PBEsol ΔSCF on r2SCAN+rVV10 geometries run on monoclinic HfO2(001) after fluorination, with 7.6 F atoms/nm² in bridge sites, Cl atom (bonded to Ti; Cl-Ti 2.17 Å) of intact adsorbed TiCl4, coverage 0.95 per nm² (remark: not checked against measurements; one of several forms of this termination; the surface is metastable, as it has a lower form) finished: Cl 2p3/2 binding energy shift relative to Cl bonded to Ti in gas-phase TiCl4 = -1.27 eV